Simulation summary

## platinum in Fm$\bar{3}$m, adsorbed atomic S on the (111) surface, unreconstructed, with the B step (close-packed, with a triangular microfacet), on the vicinal (332) surface with terraces 12.8 Å wide, one S per 8.3 Å of step, with S at the step, bonded to 2 Pt of the step's edge and 1 Pt of the step's foot
PBEsol results
remark: not checked against measurements; on a coarse k-mesh; may be a saddle
energy above its best site at the step: 0.41 eV

## Ni in Fm-3m, adsorbed atomic O on the (111) surface, unreconstructed, with the A step (close-packed, with a square microfacet), on the vicinal (557) surface with terraces 12.0 Å wide, one O per 7.3 Å of step, with O at the step, bonded to 1 Ni of the step's edge
PBEsol results
remark: not checked against measurements; on a coarse k-mesh; may be a saddle
energy above its best site at the step: 1.72 eV

## Rh in Fm-3m, adsorbed atomic O on the (111) surface, unreconstructed, with the A step (close-packed, with a square microfacet), on the vicinal (557) surface with terraces 13.1 Å wide, one O per 8.0 Å of step, with O at the step, in an fcc hollow, bonded to 2 Rh of the terrace and 1 Rh of the step's edge
PBEsol results
remark: not checked against measurements; on a coarse k-mesh; may be a saddle
energy above its best site at the step: 0.30 eV

## Cu in Fm-3m, adsorbed atomic N on the (100) surface, unreconstructed, with the step along [011], on the vicinal (9 -1 1) surface with terraces 11.4 Å wide, one N per 7.6 Å of step, with N at the step, bonded to 2 Cu of the terrace, 2 Cu of the step's foot and 1 Cu beneath the surface
PBEsol results
remark: not checked against measurements; on a coarse k-mesh; may be a saddle
energy above its best site at the step: 0.24 eV